According to r2SCAN meta-GGA, the point defect Cu_Pd⁰ in CaLaPdCu (F-43m) (32-atom simulation cell) has a mean outward NN displacement Δr around the defect of 0.005 Å and a max. displacement of host atoms of 0.023 Å.
According to HSE06 hybrid DFT, Y3Ag2Al (P4/mmm) has a theoretical electronic band gap of 0.0 eV.
At the optB88-vdW level, the point defect V_Ir⁰ (site 1 of 3) in Hf4Ir3Cu (Pmm2) (32-atom simulation cell) shows an electronic density of states near the Fermi level (within about 0.4 eV) of 0.663 states/eV per atom.
At the r2SCAN+rVV10 level, a 2D slab of Cr2Te2BrI (Pmm2) (thickness 1 layer) shows a net magnetization of 1.0 μB/atom.
At the TM level, the (101) surface of Y2Rh2Au (P4/mbm) (10.1 Å film) (remark: doubtful: it includes the strain energy of another functional's geometry) shows a surface energy per unit area of 1.7 J m⁻².
At the HSE06 hybrid DFT level, the point defect Cl_B in AlB2-type yttrium diboride (1 in every 16 substituted) (remark: doubtful: it includes the strain energy of another functional's geometry) shows a substitutional energy of 1.0 eV.
At the DFT (PBEsol) level, Pu2SbP (P4/mmm) shows a mass per unit volume of 10.37 g/cm^3, an average nearest-neighbor distance ⟨dNN⟩ of 2.949 Å, an average bond length from Sb to its 6 closest atoms of 2.949 Å and an average bond length from P to its 6 closest atoms of 2.949 Å.
At the PET-OMat-S (machine-learned potential) level, the point defect Hg_In (site 3 of 3) in In6AlPSb6 (P1) (1 in every 12 substituted) shows a substitutional energy of 0.7 eV.
According to r2SCAN meta-GGA, a (100)-oriented LuHOSe surface (P21/m) (film thickness 5.1 Å) has a surface energy per unit area of 0.5 J m⁻².
According to HSE06 hybrid DFT, the point defect Hg_Cu (site 1 of 2) in orthorhombic Cu3AsS4 (1 in every 12 substituted) has a theoretical occupied-unoccupied gap of 0.000 eV.
At the DFT (PBEsol) level, a (10-10)-oriented NiCu5 surface (P-3m1) (film thickness 6.5 Å) shows an E_vac − EF of 4.7 eV.
According to r2SCAN+rVV10, Mn substituting for Si (next to 3 Ge and 1 Sn) in Sn5Ge4Si3 (P3m1) (1 in 9) (remark: doubtful) has a substitutional energy of 0.6 eV.
According to mBEEF, Hf2NbGe2 (P4/mbm) has a formation energy from the elements of -0.7 eV per atom.
According to HSE03, the point defect P_S in Ca2BiS (R-3m) (1 in every 7 substituted) has an electronic density of states near the Fermi level (within about 0.4 eV) of 0.094 states/eV per atom.
At the r2SCAN meta-GGA level, the point defect Cd_Pd (site 1 of 2) in MgPd2Cu (I4/mmm) (1 in every 16 substituted) shows an electronic density of states near the Fermi level (within about 0.4 eV) of 0.265 states/eV per atom.
At the DFT (PBEsol) level, a (110) surface slab of VNi5 (slab thickness ca. 9 Å, Miller indices {311} referred to the underlying cubic lattice) shows an E_vac − EF of 4.9 eV.